Simulation summary

Task: estimate the one-shot HSE06 on r2SCAN+rVV10 orbitals and geometries result for an unsupported 6-cation-layer Hf0.5Zr0.5O2 (101) slab cleaved from the tetragonal P42/nmc phase (indexed on a 3.6 × 3.6 × 5.2 Å cell, Hf and Zr in alternate planes, with 2 H2O taken up on each face, doped with 2 N for O and 1 O vacancy per 45 Å² cell, dopants in the middle layers) (remark: not checked against measurements; sensitive to the arrangement of H; the k-mesh can miss a band edge).
Answer: ionisation energy at the face with the higher vacuum level before doping 6.54 eV, ionisation energy at the face with the lower vacuum level before doping 6.86 eV, electron affinity at the face with the higher vacuum level before doping 2.01 eV, electron affinity at the face with the lower pre-doping vacuum level 2.33 eV and computed band gap E_g (counting any surface states) 4.5 eV